DFT results

## NaKCs2OAt2 (space group #71)
DFT (LDA) results
remark: doubtful: it includes the strain energy of another functional's geometry
energy of mixing ΔE_mix (reference states: Cs2Na2OAt2 and Cs2K2OAt2, both in space group I4/mmm): -0.790 meV per atom